Task: estimate the RPBE//r2SCAN+rVV10 result for the reaction Si3H8(g) + H* → SiH3* + Si2H6(g) (exchange with a surface group; the molecule's Si atom gives one of its own H atoms to the leaving group, and takes the surface's) at a surface Si atom on Si(001)-(2×1)-H surface with the in-plane lattice strained +3.0% from its unstrained value (slab model with a 2.51 nm² lateral cell) (remark: not checked against measurements).
Answer: E_ads before reaction (negative = bound) 0.41 eV, energy of the separated products relative to the separated reactants -0.08 eV, E(adsorbed products) − E(separated reactants), before desorption 0.18 eV and desorption energy of the gas-phase product -0.26 eV

Task: estimate the rev-vdW-DF2//r2SCAN+rVV10 result for the etch step (*O)2SiCl2 + HF(g) → (*O)SiCl2F + *OH (HF breaking the Si-O back bond) on hydroxylated α-quartz SiO2(0001) (9.7 geminal silanols/nm²) (simulation box with 1.44 nm² in-plane area) (remark: not checked against measurements).
Answer: adsorption energy E_ads before reaction (negative = exothermic) -0.44 eV, energy of the product state with respect to the non-interacting reactants 0.09 eV and ΔE_rxn (separated reactants → product, best site found) -0.41 eV